Crystal & Symmetry & Case & Theory & Remark & N↑ − N↓ in the atom's Voronoi cell [electrons] & Atomic s spin population ρ$_s$ (PAW sphere) [electrons] & p-orbital spin population in the atom's PAW sphere [electrons] & d-orbital spin population in the atom's PAW sphere [electrons] & f component of the site's PAW-sphere spin magnetisation [electrons] \\
\hline
HfO$_2$ & Pca2$_1$, #29 & $\mathrm{Ta_{Hf}}$–$\mathrm{Y_{Hf}}$ pair, charge -1, spin 1/2, about C1 symmetry, nucleus: Ta with 7 O at 1.95 to 2.29 Å, part of the defect and with the most spin & HSE06 & the electron may be partly the host's own & 0.711 & 0.086 & 0.001 & 0.705 & 0.001 \\